Calculated properties

Calculations on tetragonal silver indium sulfide with an optimally tuned hybrid (PBE-based, with a spin-orbit correction) yield a min. direct gap minus Eg (optimally tuned hybrid DFT) of 0.00 eV.